Calculated properties

As1 Ga1 (F-43m, #216), Si replacing Ga at the As-core Frank partial of vacancy type, 1/3⟨111⟩ partial dislocation, line along ⟨110⟩, fault in the (111) plane, core configuration of lowest energy found, periodic images of the defect 16.0 Å apart along the line | dielectric-dependent r2SCAN hybrid on r2SCAN geometries (remark: the same calculation in r2SCAN missed its lab check in Si; includes the potential of a charged line, which depends on the cell) | binding energy to the dislocation in charge state +1 (positive = attractive): 0.42 eV
Ge (Fd-3m, #227), substitutional Fe on the Ge site at the 90° Shockley partial dislocation, Burgers vector 1/6⟨112⟩, line along ⟨110⟩, glide plane (111), core structure: glide set, with the double-period reconstruction, one defect per 16.1 Å of line | HSE06 on r2SCAN geometries (remark: the same calculation in r2SCAN missed its lab check in Si; an electronic state is unsure) | binding energy to the dislocation in charge state -1 (positive = attractive): 0.77 eV
GaSb (F-43m), Ga vacancy at the Sb core of the 30° Shockley partial, Burgers vector 1/6⟨112⟩, line along ⟨110⟩, glide plane (111), core structure: glide set, with its core atoms paired along the line, one defect per 17.3 Å of line | r²SCAN (remark: this method missed its lab check in Si; includes the potential of a charged line, which depends on the cell) | binding energy to the dislocation (positive = attractive) for a mid-gap Fermi level, charge state -2 at the core and -3 in the bulk: 0.99 eV | binding energy to the dislocation in charge state -1 (positive = attractive): 0.98 eV | binding energy to the dislocation in charge state -2 (positive = attractive): 0.92 eV | binding energy to the dislocation in charge state -3 (positive = attractive): 0.82 eV
Si (Fd-3m, #227), palladium on the silicon site at the undissociated screw dislocation, Burgers vector 1/2⟨110⟩, line along ⟨110⟩, core structure: glide set, reconstructed with a double period, one defect per 15.4 Å of line | r²SCAN (remark: this method missed its lab check) | binding energy to the dislocation in charge state 0 (positive = attractive): 1.71 eV